Rb2LiRhF6 (Fm-3m, #225) by HSE06 (remark: without LO-TO splitting) -> highest-frequency Γ mode without LO–TO splitting 530 cm-1